DFT results

formula  theory  result
Sb for Ge in the film (site 7, with 4 Ti and 2 Ge as neighbours) at a contact of amorphous Ti0.33(Si,Ge)0.67 on Si0.5Ge0.5, sample 1  r2SCAN (VASP, relaxed)  segregation energy E_seg from the bulk -1.36 eV; electron Schottky barrier shift ΔφBn -0.0548 eV; extra volume due to the impurity atom 5.82 Å^3
reaction in which As(NH2) inserts into the bond between H3Si and SiH3  CCSD(T) at the basis limit  insertion barrier relative to separated reactants 10.66 kJ/mol; ΔE_rxn -200.01 kJ/mol; singlet-triplet energy difference of the attacking reactant -19.38 kJ/mol
reaction in which AlCl inserts into the bond between H3Si and SiH3  r2SCAN (Psi4)  insertion barrier relative to separated reactants 102.95 kJ/mol; ΔE_rxn -81.41 kJ/mol; singlet-triplet energy difference of the attacking reactant 251.23 kJ/mol
Li migration along O-Si⁴⁺-P (P substituting for O) in a-SiO2 (model E, site 19, Si-O-Si angles 120° and 133°)  PET-MAD (a learned potential)  energy after the jump minus energy before 0.335 eV; activation energy for migration 0.465 eV